Calculations on ZnAl2O4 spinel (Fd-3m) with TPSSh yield a theoretical band gap of 5.20 eV.
With HISS+SOC, we obtain for monoclinic Al<sub>4</sub>TeSe<sub>2</sub>S (Pm) a theoretical band gap of 1.99 eV.